DFT results

Compound; Symmetry; Method; Mean atomic volume [Å³/atom]
K4CeY3Te8; R-3m, no. 166; r²SCAN+rVV10; 36
MgSn5; C2/m, no. 12; r²SCAN; 26
Cs3Pr2HoSe6; C2/m, no. 12; r²SCAN+rVV10; 34
Ba6SbSe2I3; C2/m, no. 12; r²SCAN+rVV10; 40
Sr5Ag2N; Fmmm, no. 69; r²SCAN+rVV10; 34
K4Sn3Se8; Ccce, no. 68; r²SCAN+rVV10; 31
Sr2NiRh; R3m, no. 160; r²SCAN+rVV10; 30
La2Rh3PtSn4; P-4m2, no. 115; r²SCAN; 22
ScZn3; Pnma; r²SCAN; 16
Ba4Se3S; Pmmm, no. 47; r²SCAN+rVV10; 35
Mg5Rh6Si; Cmmm; r²SCAN; 14
ZrIrCuAl; F-43m; r²SCAN; 16
Rb2ThUS6; P21/c; r²SCAN+rVV10; 29
Sc2ZnN; Cmcm, no. 63; r²SCAN; 15
Au3InSb; Cmcm, no. 63; r²SCAN; 24
Ca3Ga2Sb4; C2/c, no. 15; r²SCAN+rVV10; 29
ZrCu3Ga; P21/m; r²SCAN; 14
Mg9Si5; R32, no. 155; r²SCAN; 19
Co2Fe3Ti(PO4)6; R3, no. 146; r²SCAN+U; 12
RhPd8Cu2; C2/m, no. 12; r²SCAN; 14
CaHgGa2Cl8; R-3, no. 148; r²SCAN+rVV10; 27
SrBi5; Cmmm; r²SCAN+rVV10; 32
Mg2Zn4Ga5; Immm; r²SCAN; 17
Pd5AgGe; P4/mmm, no. 123; r²SCAN; 16